[r2SCAN] B20 RhGe [P213]: principal component of the electric field gradient at the rhodium site = 2.16 ×10²¹ V/m², EFG asymmetry parameter η at the Rh site = 0.00, principal component of the electric field gradient at the germanium site = -12.2 ×10²¹ V/m², EFG asymmetry parameter η at the Ge site = 0.00, modulus of the germanium nuclear quadrupole coupling e²Qq/h = 57.7 MHz, highest nuclear quadrupole resonance frequency of germanium = 9.62 MHz
[HSE06] cubic dinitrogen tetroxide [Im-3]: calculated energy gap = 4.41 eV
[r2SCAN] Ti5TaIr6 [Immm]: Ti 3d contribution to N(E_F) in states per eV per Ti atom = 0.66, Ta 5d contribution to N(E_F) in states per eV per Ta atom = 1.12, Ir 5d contribution to N(E_F) in states per eV per Ir atom = 0.24
[r2SCAN] AuNiMg2N [P4/mmm]: ε′(633 nm) = -2.4, imaginary permittivity ε″ at 633 nm = 19
[r2SCAN] Ga3MgBa [Cmcm]: Ba 5p orbital occupancy per atom = 5.9, band center ε_5p − E_F of occupied Ba states = -13.40 eV, Ga 4s orbital occupancy per atom = 1.2, band center ε_4s − E_F of occupied Ga states = -6.22 eV, Ga 4p orbital occupancy per atom = 2.7, band center ε_4p − E_F of occupied Ga states = -2.17 eV
[r²SCAN+U] Zn2CuBaF8 [P-1]: calculated E_g^dir = 2.89 eV
[r²SCAN+rVV10] Sn3FeTe [Pm-3m]: modulus of elasticity in shear = 42.1 GPa, Young's modulus = 107 GPa, Poisson coefficient = 0.27, ρ = 7.38 g/cm^3, incompressibility K = 79.2 GPa, universal elastic anisotropy index = 0.03
[r2SCAN] SnVNb2 [Ama2]: elastic constant C11 = 251 GPa, elastic constant C12 = 102 GPa, elastic constant C13 = 109 GPa, elastic constant C22 = 228 GPa, elastic constant C23 = 128 GPa, elastic constant C33 = 228 GPa
[r²SCAN+rVV10 shifted to the HSE06 gap] La2SiCl2 [R-3m]: refractive index n (λ → ∞) = 3.42, ε_∞ = 11.7, refractive index at 589 nm = 2.50, long-wavelength refractive-index anisotropy = 0.989, birefringence at a wavelength of 589 nm = 1.202, E_onset (direct absorption, α = 1/μm) = 0.80 eV
[r²SCAN+rVV10] LiAgBr2 [P3m1]: calculated energy gap = 2.53 eV
[r²SCAN+rVV10] C10H12CoNO7P [P-1]: elastic constant C24 = -11.6 GPa, elastic constant C25 = 4.9 GPa, elastic constant C26 = 0.3 GPa, elastic constant C34 = -18.7 GPa, elastic constant C35 = 7.2 GPa, elastic constant C36 = -1.0 GPa
[r2SCAN] IrAgS2 [P2_1/m], 193Ir Mössbauer spectrum: δ(Ir) relative to metallic Ir = -0.48 mm/s
[r2SCAN] Pt12Mg3Sb [P4/mmm]: free-carrier plasma frequency = 4.03 eV, root mean square (RMS) electron velocity on the Fermi surface = 3.66 ×10⁵ m/s, product of electrical resistivity ρ and carrier mean free path λ = 12.2 ×10⁻¹⁶ Ω m², minimum unscreened plasma frequency = 3.02 eV, maximum Drude plasma frequency = 4.44 eV, ρλ along the most favorable axis = 10.1 ×10⁻¹⁶ Ω m²
[r2SCAN] KPd2P3O12 [R-3]: nearest-neighbour P–O distance = 1.53 Å, nearest-neighbour Pd–O distance = 1.97 Å, nearest-neighbour K–O distance = 2.60 Å
[r2SCAN] gold(III) oxide [Fdd2]: linear pressure coefficient of E_g = 13.4 meV/GPa, calculated band gap volume deformation potential = -1.24 eV, calculated dE_g^dir/d ln V = -1.94 eV, incompressibility K = 92.7 GPa
[r²SCAN+rVV10] C10H12N2O11S2U [P-1]: S 3p orbital occupancy per atom = 1.2, occupied S 3p band center relative to the valence band maximum = -5.95 eV
[r2SCAN] orthorhombic Cu8GeS6: energy above the hull (EAH) = 71 meV per atom, cohesion energy = 3.76 eV/atom, ρ = 5.40 g/cm^3 [measured: density = 5.358 g/cm³ (α, orthorhombic, from X-ray cell)]
[r²SCAN+U] CoRaO2Cl [Cmcm]: m_e* along c = 0.81 m_0, electron effective mass m_e* along the a direction = 3.7 m_0
[r2SCAN] RhHf [Pnma]: DOS at the Fermi level = 0.37 per eV per atom
[r2SCAN] FeTiSi [Amm2]: average Bader volume of Ti = 9.7 Å3, average Bader volume of Fe = 13.3 Å3, average Bader volume of Si = 16.5 Å3
[r²SCAN+rVV10] KRbSiTe2Se [C2/m]: calculated energy gap = 1.06 eV
[r²SCAN+rVV10] NH4ScF4 [Pnma]: energy above the hull (EAH) = 0.0 meV per atom, cohesion energy = 4.50 eV/atom, ρ = 2.23 g/cm^3
[r2SCAN] AlTa2TiC2 [P6_3/mmc]: average Bader volume of Ti = 7.9 Å3, average Bader volume of Ta = 14.9 Å3, average Bader volume of Al = 16.5 Å3, average Bader volume of C = 11.7 Å3
[r²SCAN shifted to the HSE06 gap] ScMgLiF6 [P4_2nm]: E_onset (direct absorption, α = 1/μm) = 9.48 eV, calculated absorption onset energy minus bandgap = 0.30 eV, E_onset (direct absorption, α = 10/μm) = 9.64 eV, 589 nm absorption coefficient due to k-conserving transitions = 0.00 per μm, theoretical maximum power conversion efficiency of a 0.5 μm thick solar cell from direct absorption = 0.0 %